{"compound": "AgZn2GaSe4", "space_group": "Pm", "system": "at 300 K", "method": "r²SCAN", "median free path (heat carriers) [nm]": 8.9, "median speed (heat carriers) [km/s]": 1.7, "median lifetime (heat carriers) [ps]": 5.8}
{"compound": "Zr(PO4)F", "space_group": "C2/c", "system": "at 300 K", "method": "r²SCAN", "median speed (heat carriers along the best direction) [km/s]": 3.2, "median lifetime (heat carriers along the best direction) [ps]": 6.8}
{"compound": "BaHBr", "space_group": "P4/nmm, tetragonal", "system": "calculated at 300 K", "method": "r²SCAN+rVV10", "median free path (heat carriers) [nm]": 16, "median speed (heat carriers) [km/s]": 1.6, "median lifetime (heat carriers) [ps]": 11}
{"compound": "WOCl4", "space_group": "I4", "method": "r²SCAN and r²SCAN+rVV10", "remark": "signs depend on the cell's orientation", "ions' part of the Pockels coefficient (r33) [pm/V]": 8.84, "ions' part of the Pockels coefficient (r13) [pm/V]": 1.32, "ions' part of the Pockels coefficient (r51) [pm/V]": 0.84, "ions' part of the Pockels coefficient (r41) [pm/V]": 0.31}
{"compound": "ZrVO4", "space_group": "P2/c, monoclinic", "system": "calculated at 600 K", "method": "r²SCAN+U", "frequency below which heat is carried in 100 nm grains (50%) [cm-1]": 122, "frequency below which heat is carried in 100 nm grains (90%) [cm-1]": 425}
{"compound": "LaSiF7", "space_group": "P21/m, monoclinic", "method": "r²SCAN", "remark": "has imaginary modes", "most imaginary phonon frequency [cm-1]": -47, "highest phonon frequency [cm-1]": 861, "highest longitudinal phonon frequency at gamma [cm-1]": 861}
{"compound": "Na3AgO2", "space_group": "Ibam, orthorhombic", "system": "calculated at 300 K", "method": "r²SCAN", "lattice thermal conductivity within one 100 nm grain (a) [W/(m K)]": 3.5, "lattice thermal conductivity within one 100 nm grain (b) [W/(m K)]": 2.5, "lattice thermal conductivity within one 100 nm grain (c) [W/(m K)]": 3.7}
{"compound": "Zn2GeO4", "space_group": "P4122", "system": "at 300 K", "method": "r²SCAN", "frequency below which heat is carried in 100 nm grains (50%) [cm-1]": 73, "frequency below which heat is carried in 100 nm grains (90%) [cm-1]": 187}